DFT results

At the r2SCAN on r2SCAN+rVV10 geometries level, reacted GaMe3 (split into C2H6Ga (on P) and CH3 (on In)) on clean InP(110) (areal coverage of 0.68 per square nanometer) (remark: other products may be lower) shows a shift of the vacuum level by the adsorbate (relative to the adsorbate-free surface) of -0.35 eV. According to r2SCAN on r2SCAN+rVV10 geometries, the adsorbed product of the step O-H* + O-MoF5* → (O)2MoF4* + HF (earlier: MoF6 binds at O-H and loses F as HF) on hydroxylated α-Al2O3(0001), with 15.3 bridging OH per nm² (coverage 0.73 per nm²) (remark: the product may have lower forms) has a shift of the vacuum level by the adsorbate (relative to the adsorbate-free surface) of 1.42 eV. According to r2SCAN on r2SCAN+rVV10 geometries, reacted InMe3 (split into CH3In (on Si) and 2 × CH3 (on Si)) on H-covered Si(100)-p(2×1) with all dimers doubly occupied (one H per dimer Si) (areal coverage of 0.85 per square nanometer) (remark: other products may be lower) has a shift of the vacuum level by the adsorbate (relative to the adsorbate-free surface) of -0.36 eV. According to r2SCAN on r2SCAN+rVV10 geometries, intact adsorbed Si(nPr)(OMe)3 on SiO2 (amorphous, Si-CH3 coverage 4.1 nm⁻²) (areal coverage of 0.69 per square nanometer) (remark: one small patch, and a learned potential made the glass) has a shift of the vacuum level by the adsorbate (relative to the adsorbate-free surface) of 0.05 eV.